compound; space group; case; functional; remark; DOS near E_F (about ±0.2 eV) [states/eV per atom]; average band velocity magnitude at E_F [10⁵ m/s]
SnCuScMg; F-43m; on the lattice of MgScPdSn; HISS; doubtful; 0.337; 5.040